AFQMC run on lithium zinc nitride Li4ZnN2 [R-3m] finished: cohesive energy of the solid = 2.984 eV per atom
DFT (PBEsol) run on InGaAlP3 [P3m1] (remark: doubtful) finished: static k value = 12.5
revTPSS run on TaPtS3Se [P3m1] finished: electronic DOS in a window of about ±0.2 eV centered on the Fermi energy = 0.673 states/eV per atom
PET-MAD-S 1.6 (machine-learned potential) run on Ga4BP5 [I-4m2] finished: GH = 63.58 GPa, modulus of elasticity (Hill average) = 155.2 GPa, elastic stiffness constant C11 = 183.1 GPa, elastic stiffness constant C12 = 30.10 GPa, elastic stiffness constant C13 = 59.91 GPa, elastic stiffness constant C33 = 166.4 GPa